r2SCAN+rVV10 with HSE06 band edges run on W0.75Mo0.25S2/PtTeS bilayer (remark: this method failed a lab check: barrier for holes) finished: band offset VBM(PtTeS) − VBM(Mo0.25W0.75S2) = -0.466 eV
r2SCAN+rVV10 with HSE06 band edges run on gallium germanium telluride/PtSeTe bilayer (remark: this method failed a lab check: barrier for holes) finished: band offset VBM(PtSeTe) − VBM(GaGeTe) = 0.532 eV
r2SCAN+rVV10 with HSE06 band edges run on tungsten disulfide/germanium selenide bilayer (remark: this method failed a lab check: barrier for holes) finished: band offset VBM(GeSe) − VBM(WS2) = 0.824 eV
r2SCAN+rVV10 with HSE06 band edges run on MoSi2N4/tungsten ditelluride bilayer (remark: this method failed a lab check: barrier for holes) finished: band offset VBM(WTe2) − VBM(MoSi2N4) = 1.31 eV